Simulation summary

Within B2GP-PLYP-D3(BJ)//ωB97X-D3(BJ), gaseous Mn(EtCp)2 (name: bis(ethylcyclopentadienyl)manganese) (remark: a ground state's spin is unsure) is found to have an electronic energy of the sextet relative to the doublet of -0.04 eV.

gaseous Mo(EtCp)(CO) (name: carbonyl(ethylcyclopentadienyl)molybdenum) was studied in B2GP-PLYP-D3(BJ)//ωB97X-D3(BJ) (remark: spin-contaminated), where its electronic energy of the sextet relative to the doublet equals 0.42 eV and its electronic spin-state splitting E_quartet − E_doublet equals 0.48 eV.